First-principles data

We ran DFT-PBE on a (11-20) slab of distrontium nitride (Sr2N) (space group R-3m) (9.5-Å-thick slab) and found that its work function is 1.84 eV.

We ran DFT-PBEsol on NbW3Ti2C6 (010) (space group C2/m) (9.2-Å-thick slab) and found that its work function is 4.39 eV.

When a (001) slab of dicopper antimonide (Cu2Sb) (space group P4/nmm) (12.3-Å-thick slab) is calculated with DFT (LDA), the work function is 4.83 eV.

When a sheet of Fe3SSe2 (space group P3m1) (1 layer) is calculated with DFT (LDA) (remark: doubtful), the work function is 4.74 eV.

We ran DFT-PBE on NbWMo (001) (space group Cmcm) (9.1-Å-thick slab) and found that its work function is 4.49 eV.

When trigonal tellurium (0001) (space group P3221) (7.9-Å-thick slab) is calculated with DFT-HSE06, the work function is 5.14 eV. In the lab, Te (P3121) shows a work function of 4.73 eV (approximate, photoelectric threshold).

When the (110) surface of HfZrC2 (space group P4/mmm) (9.4 Å film) is calculated with SCAN, the work function is 4.09 eV.

When Ba2CuO3 (001) (space group Immm) (12.9-Å-thick slab) is calculated with DFT-PBEsol, the work function is 1.55 eV.

When a (100)-cut slab of titanium monosilicide (TiSi) (~7 Å thick) is calculated with DFT (LDA), the work function is 4.14 eV.

When a two-dimensional crystal of Nb2TaMoS4Se4 is calculated with PBE+SOC, the work function is 5.67 eV.

When C16 Zr2Ni (101) (space group I4/mcm) (10.2-Å-thick slab) is calculated with DFT-PBEsol, the work function is 3.61 eV.

We ran DFT-r2SCAN on the (11-20) surface of Au3AgIn (space group P3m1) (9.2 Å film) and found that its work function is 4.63 eV.

We ran DFT-PBEsol on a (11-20) slab of titanium monophosphide (TiP) (space group P63/mmc) (5.2-Å-thick slab) and found that its work function is 4.39 eV.

When a (100) slab of hafnium zirconate (HfZrO4) (space group Cmmm) (3.4-Å-thick slab) is calculated with DFT-PBEsol, the work function is 5.85 eV.

We ran r²SCAN+rVV10 on the (001) surface of IrCoSi2 (space group P21) (18.5 Å film) and found that its work function is 4.71 eV.

When Mn3Al (110) (space group Fm-3m) (4.0-Å-thick slab) is calculated with DFT (LDA) (remark: not the ground state; doubtful), the work function is 4.81 eV.